[r2SCAN] PdPt2Sn4 in R-3m, #166: median phonon energy weighted by contribution to the resistivity at 77 K = 8.1 meV